Calculated properties

crystal & space group & theory & net magnetic moment [μB/atom] \\
\hline
Nb4MoSi3 & I4/mcm & r²SCAN & 0.0 \\
Ca3Al4O9 & Cmm2, no. 35 & HSE06 & 0.0 \\
Li2TcO3F3 & P31m, no. 157 & r²SCAN & 0.0 \\
Bi2WO6 & Pca21 & HSEsol & 0.0 \\